Calculated properties

According to G0W0@ωB97X-D3(BJ)//ωB97X-D3(BJ), gaseous BiOF (name: fluorooxobismuth) (remark: not checked against measurements) has a binding energy of occupied level 8 (counted from the highest, with levels of like energy grouped) of 34.8 eV. At the HSE06 on r²SCAN geometries level, an O atom (bonded to 4 In; 3.42 Å from the defect) at an O vacancy with one H 2.6 Å away (charge -1; as H on metal; the missing O was bonded to 3 In; the metals nearest to the vacant site are In at 1.9 Å, In at 2.2 Å, In at 2.3 Å, In at 2.9 Å and Zn at 3.2 Å) in amorphous In-Ga-Zn oxide (In:Ga:Zn = 10:1:1) (remark: such values missed their lab check; a learned potential made the glass; it may ionize in a larger cell; metals trap two of the electrons, and in HSE06 such forms are almost never as stable as charge +1) shows a quadrupole coupling C_Q of ¹⁷O of 2.83 MHz. At the LC-ωPBE-D3(BJ)/SMD//B3LYP-D4 level, aqueous Zr-O scission with HF2⁻ as the etching species (Zr(OH)3-OZr(OH)3 cluster for ZrO2) (6 further explicit waters, etchant at 1 mol/L, an alternative to the lowest path found, a path on which the metal first binds the new group) (remark: this method missed its lab check; the metal has fewer neighbors than in many solids, so may react far more easily than its film; the metal may hold too few waters; ωB97M-V's barriers on metals are below measured ones; forms with a further bridge, which can be much lower, were left out) shows a Gibbs energy barrier at 25 °C (largest rise from the reactants or any minimum reached first) of 59.6 kJ/mol. According to r2SCAN, an O atom (neighbours Ga at 1.89 Å (which has 4 O), Ga at 1.90 Å (4 O), Ga at 2.02 Å (5 O), Ga at 2.05 Å (5 O); 3.69 Å from the defect) at an O vacancy (charge +2; the missing O was bonded to 3 Ga; nearest metals Ga at 1.8 Å, Ga at 1.9 Å, Ga at 2.6 Å, Ga at 3.2 Å and Ga at 3.3 Å) in amorphous Ga-Zn mixed oxide with a molar Ga-to-Zn ratio of 5:1 (remark: not checked against measurements; a learned potential made the glass; includes a lasting rearrangement of the glass; without the cell's charged background, about 0.2 eV higher per unit of positive charge; with the core hole its sign may differ) has an initial-state O 1s binding-energy shift (relative to its element's mean in the defect-free film) of 0.98 eV and an initial-state O 1s binding-energy shift (relative to the same atom without the defect) of 0.78 eV. At the RPBE level, boundary diffusion of Co in hcp Ru along the (10-11)[1-210] symmetric tilt boundary (remark: the same calculation in r2SCAN missed its lab check) shows an energy of the substitutional Co above the most stable state of Co there of 0.00 eV, an energy of the pair of substitutional Co and a vacancy on Ru sites above the most stable state of Co there of 1.90 eV and an energy of the Co interstitial or interstitialcy above the most stable state of Co there of 3.88 eV. According to r²SCAN+rVV10, ferroelectric orthorhombic (Pca2_1) HfO2(111) sandwiched between short-circuited Pd(111) electrodes (6 cation planes thick, fcc Pd strained to fit the film, abrupt single-domain model, polarization counted from cubic fluorite, planes counted from the interface that the polarization points away from) (remark: not checked against measurements) has an out-of-plane polar cation-anion offset in cation plane 1 of 0.13 Å, an out-of-plane polar cation-anion offset in cation plane 2 of 0.16 Å, an out-of-plane polar cation-anion offset in cation plane 3 of 0.16 Å, an out-of-plane polar cation-anion offset in cation plane 4 of 0.16 Å, an out-of-plane polar cation-anion offset in cation plane 5 of 0.16 Å and an out-of-plane polar cation-anion offset in cation plane 6 of 0.21 Å. At the r²SCAN+rVV10 level, a bilayer of GaSe-type GaInS2 (S-In-Ga-S from the bottom) on PtSe2 in AbC AccA stacking (sites lettered from the bottom, anions in capitals, strained to a common lattice) (remark: not checked against measurements) shows a valence band maximum relative to the vacuum above (at 0.25 of the way from Γ to K) of -5.439 eV, a share of the valence band maximum on layer 1 from the bottom of 82 %, a share of the valence band maximum on layer 2 from the bottom of 18 %, a conduction band minimum relative to the vacuum above (at 0.48 of the way from Γ to M) of -3.886 eV, a share of the conduction band minimum on layer 1 from the bottom of 94 % and a share of the conduction band minimum on layer 2 from the bottom of 6 %. At the B3LYP-D4/C-PCM level, the second intermediate in the aqueous cleavage of the Si-Sb bond of SiH2(OH)-SbH2 (a cluster model of antimony-doped silicon) by HF2⁻ with NH4⁺ (3 further explicit waters, etchant at 1 mol/L, its parts already together, associative path; at this point: with the bond broken and a new group on the center) shows a Si-Sb distance (bond to the leaving group) of 3.943 Å, a Si-F distance (new bond) of 1.629 Å and an angle between the new bond and the bond to the leaving group of 168 degrees.